Simulation summary

- lithium tetrafluoroantimonate (LiSbF4) in P213: r2SCAN+rVV10 formation energy -2.76 eV per atom
- Gd12Al20O47S in P1: r²SCAN formation energy -3.46 eV per atom